Simulation summary

## KLaSn2O6 (potassium lanthanum tin oxide) in I-42m
DFT-PBEsol results
atomic volume: 13.3 A^3/atom

## Hg2NI in P63/mmc
DFT-PBEsol results
atomic volume: 27.8 A^3/atom

## La-Ag-Pb compound LaAgPb in P63mc
DFT-r2SCAN results
atomic volume: 27.6 A^3/atom

## CaInAs (calcium indium arsenide) in P4/nmm
DFT-r2SCAN results
atomic volume: 27.3 A^3/atom

## In3Se2S2 in P-1
DFT-PBEsol results
atomic volume: 23.4 A^3/atom

## spinel Sn3N4 in Fd-3m
PET-OMAD-S+D3(BJ) (machine-learned potential) results
atomic volume: 12.9 A^3/atom

## Pd-Cu compound PdCu8 in I4/mmm
N12 results
atomic volume: 12.0 A^3/atom

## orthorhombic gadolinium(III) fluoride
DFT-r2SCAN results
atomic volume: 12.6 A^3/atom

## BaCuF6 (barium copper fluoride) in R-3m
DFT-r2SCAN results
atomic volume: 13.6 A^3/atom

## CoSiGe in P4/nmm
vdW-DF3-opt2 results
atomic volume: 13.8 A^3/atom

## Ag2HgSnSeSTe2 in Cm
DFT-PBEsol results
atomic volume: 29.1 A^3/atom

## Ti4HF7 in P-43m
SevenNet-0 (machine-learned potential) results
atomic volume: 10.8 A^3/atom